Computed values

- Ag2Nb2SeS5 [Cm, monoclinic]: PET-OMAD-S (machine-learned potential) transverse speed of sound in a polycrystal 2.332 km/s, elastic Debye temperature 296.7 K
- MgIrPtZn [F-43m, cubic], Ag at the Pt position, 1/8 substitution: r2SCAN+D3(BJ) density of states within about 0.4 eV of the Fermi level 0.260 states/eV per atom
- MgMn2O8, Re substituting for Mn in a sheet, 1 in 6: DFT-r2SCAN (remark: doubtful) electron affinity 6.6 eV
- ScTi3(001) [Pmmn, orthorhombic], 20.9 Å thick film: DFT (LDA) (remark: doubtful: it includes the strain energy of another functional's geometry) surface energy 1.8 J/m²
- W2RuNi [P4/mmm, tetragonal], Cu at the Ni position, 1/8 substitution: DFT-HSE06 substitution energy 0.7 eV
- Zr2Nb2C3(11-20) [R-3m, rhombohedral], 8.0 Å thick film: MACE-MPA-0 (machine-learned potential) surface energy 2.4 J/m²
- RbSrSb [P4/nmm, tetragonal]: GW (G0W0@r2SCAN) calculated widest gap near the Fermi level 2.007 eV, calculated gap between filled and empty levels 2.007 eV
- W3S4Te2 [Cm, monoclinic]: r2SCAN+D3(BJ) energy of formation -0.7 eV per atom
- Sc5SeS5 [P-1], (010) surface, 16.4 Å film: r2SCAN+SOC work function 3.4 eV
- Cd6S2SeTe3 [Cm, monoclinic], neutral Se-on-S antisite (site 2 of 2), pure-element reservoirs, 36-atom supercell: MACE-MPA-0 (machine-learned potential) defect formation energy -0.1 eV
- Sr2AuCu(010) [P21/m, monoclinic], 6.7 Å thick film: PET-MAD-S 1.6 (machine-learned potential) surface energy 0.7 J/m²
- CaLa2Zn [P4/mmm, tetragonal], neutral Zn vacancy, pure-element reservoirs, 32-atom supercell: rev-vdW-DF2 (remark: doubtful: it includes the strain energy of another functional's geometry) defect formation energy 1.6 eV
- CaPdRuGe2 [I-4m2], Pt substituting for Pd, 1 in 5: mBEEF density of states within about 0.4 eV of the Fermi level 0.346 states/eV per atom
- Rh10SiGe5 [Pm, monoclinic]: DFT-r2SCAN energy of formation -0.5 eV per atom
- Ta2Ru3Al [P4/mmm], (101) surface, 11.8 Å film: DFT-r2SCAN surface energy 3.0 J/m²
- InGaSSe [R3m, rhombohedral], neutral In vacancy (next to 1 Ga and 3 S), pure-element reservoirs, 32-atom supercell: r2SCAN+D3(BJ)-ATM (remark: doubtful: it includes the strain energy of another functional's geometry) defect formation energy 3.8 eV